Calculated properties

monoclinic MgCoAs$_2$O$_7$ (P2$_1$/c, monoclinic) by r²SCAN+U -> electron DOS mass m$_{de}$ 0.45 mₑ, CB effective density of states at 300 K 7.5e+18 cm⁻³, energy separation to the next conduction band of the same spin 0.54 eV, effective mass (holes) 15 mₑ, m$_{dh}$* 13 mₑ, 300 K effective density of valence-band states N$_V$ 1.2e+21 cm⁻³
La4CNCl2 (P2/m) by r²SCAN -> 5d orbital population per La atom (occupied states) 1.9, lanthanum 5d band centre (filled states only, Fermi level at zero) -2.27 eV, 4f orbital population per La atom (occupied states) 0.2, lanthanum 4f band centre (filled states only, Fermi level at zero) -2.32 eV, 2p orbital population per C atom (occupied states) 3.0, carbon 2p band centre (filled states only, Fermi level at zero) -1.80 eV